Calculated properties

According to r2SCAN with spin–orbit coupling, VMnFe [P3m1] has a magnetocrystalline anisotropy constant of 0.0043 MJ/m³ and a magnetocrystalline anisotropy (MCA) of 0.0003 meV per magnetic atom.
At the r2SCAN with spin–orbit coupling level, intermetallic FeNi6Pt [P-6m2, No. 187] shows a magnetocrystalline anisotropy constant of 0.54 MJ/m³, a magnetocrystalline anisotropy (MCA) of 0.044 meV per magnetic atom, a μ₀H_K of 1.3 T, a dimensionless magnetic hardness (κ) of 0.80 and a theoretical (BH)_max of 212 kJ/m³.
According to r2SCAN with spin–orbit coupling, Fe2VGa [Fm-3m] has a magnetocrystalline anisotropy constant of -0.37 MJ/m³ and a magnetocrystalline anisotropy (MCA) of -0.055 meV per magnetic atom.
According to r2SCAN with spin–orbit coupling, intermetallic Fe3Ni13 [Amm2, No. 38] has a magnetocrystalline anisotropy constant of 0.18 MJ/m³, a magnetocrystalline anisotropy (MCA) of 0.012 meV per magnetic atom, a μ₀H_K of 0.38 T, a dimensionless magnetic hardness (κ) of 0.39 and a theoretical (BH)_max of 254 kJ/m³.
According to r2SCAN with spin–orbit coupling, intermetallic NiPd4Au2 [Cmmm, No. 65] has a magnetocrystalline anisotropy constant of 0.066 MJ/m³ and a magnetocrystalline anisotropy (MCA) of 0.044 meV per magnetic atom.
According to r2SCAN with spin–orbit coupling, chromium tantalum selenide (Cr2TaSe6) [C2/m, No. 12] has a magnetocrystalline anisotropy constant of 0.021 MJ/m³ and a magnetocrystalline anisotropy (MCA) of 0.013 meV per magnetic atom.
According to r2SCAN with spin–orbit coupling, intermetallic Ni8Rh2Zn [C2/m, No. 12] has a magnetocrystalline anisotropy constant of 0.11 MJ/m³ and a magnetocrystalline anisotropy (MCA) of 0.0085 meV per magnetic atom.
According to r2SCAN with spin–orbit coupling, manganese iron ruthenium arsenide (MnFeRuAs) [F-43m, No. 216] has a magnetocrystalline anisotropy constant of -1.27 MJ/m³ and a magnetocrystalline anisotropy (MCA) of -0.20 meV per magnetic atom.
At the r2SCAN with spin–orbit coupling level, VMnSi4 [C2/m] shows a magnetocrystalline anisotropy constant of 0.035 MJ/m³ and a magnetocrystalline anisotropy (MCA) of 0.016 meV per magnetic atom.
According to r2SCAN with spin–orbit coupling, strontium chromium tin oxide (SrCr2SnO6) [R3, No. 146] has a magnetocrystalline anisotropy constant of -0.082 MJ/m³ and a magnetocrystalline anisotropy (MCA) of -0.029 meV per magnetic atom.
According to r2SCAN with spin–orbit coupling, intermetallic V2Ir3Pt3 [P-6m2, No. 187] has a magnetocrystalline anisotropy constant of -0.045 MJ/m³ and a magnetocrystalline anisotropy (MCA) of -0.032 meV per magnetic atom.
At the r2SCAN with spin–orbit coupling level, Sc2CoPt [P4/mmm] shows a magnetocrystalline anisotropy constant of 0.22 MJ/m³ and a magnetocrystalline anisotropy (MCA) of 0.090 meV per magnetic atom.
At the r2SCAN with spin–orbit coupling level, chromium palladium arsenide (CrPd14As) [Amm2, No. 38] shows a magnetocrystalline anisotropy constant of 0.30 MJ/m³ and a magnetocrystalline anisotropy (MCA) of 0.45 meV per magnetic atom.
At the r2SCAN with spin–orbit coupling level, HfMn4Ga [F-43m] shows a magnetocrystalline anisotropy constant of 0.32 MJ/m³ and a magnetocrystalline anisotropy (MCA) of 0.043 meV per magnetic atom.
At the r2SCAN with spin–orbit coupling level, BaLa2Cr2TiO9 [Cmmm, No. 65] shows a magnetocrystalline anisotropy constant of 0.015 MJ/m³ and a magnetocrystalline anisotropy (MCA) of 0.0085 meV per magnetic atom.
According to r2SCAN with spin–orbit coupling, Mg3Ni8In [R3m] has a magnetocrystalline anisotropy constant of -0.038 MJ/m³ and a magnetocrystalline anisotropy (MCA) of -0.0046 meV per magnetic atom.